Simulation summary

- Ca3Zn2As4 (calcium zinc arsenide) in C2/m, (0 1 0) facet, film thickness 8.2 Å: r2SCAN electron affinity 3.57 eV
- AsGaIn2P2 in Cm, (0 1 0) facet, film thickness 4.1 Å: PBEsol electron affinity 3.66 eV
- Ag2AlF5 (silver aluminum fluoride) in Immm, (1 0 0) facet, film thickness 9.2 Å: PBEsol electron affinity 4.77 eV
- LaCoC2 (lanthanum cobalt carbide) in Cc, (0 1 0) facet, film thickness 8.1 Å: PBEsol electron affinity 3.00 eV
- VPtSe4 (vanadium platinum selenide) in C2/m, freestanding sheet, 2L: HSE06+D3(BJ) (remark: doubtful: this k-mesh is coarse for a metal) electron affinity 4.84 eV
- ZrSnO4 (zirconium tin oxide) in C2/c, (1 1 0) facet, film thickness 9.2 Å: LDA electron affinity 3.76 eV
- AsCdInS in R3m, (11-20) facet, film thickness 10.6 Å: r2SCAN electron affinity 4.14 eV
- Cd2OTe in I-42d, (110) surface, 6.1 Å film: r²SCAN+rVV10 electron affinity 4.26 eV
- MgYAlGe2 (magnesium yttrium aluminum germanide) in P3m1, (11-20) facet, film thickness 4.2 Å: PBEsol electron affinity 3.64 eV
- BaAgSbSe3 in P21/m, (010) surface, 10.6 Å film: r2SCAN electron affinity 3.37 eV
- CsRb4Br5 in I4/mmm, (110) surface, 3.5 Å film: HSE06 electron affinity 1.26 eV
- Sn3Te2S4, sheet: PBEsol+D3(BJ) electron affinity 5.11 eV
- Bi3Te2Se2 in C2/m, (110) surface, 8.3 Å film: r2SCAN electron affinity 4.19 eV
- Al6PAs5 in Cm, (010) surface, 18.0 Å film: HSE06 electron affinity 4.24 eV
- HfZrSn2S8 in I-4m2, (100) surface, 4.2 Å film: HSE06 electron affinity 4.04 eV
- Cu2HgSiSSe3 in Cm, (010) surface, 8.0 Å film: HSE06 electron affinity 4.32 eV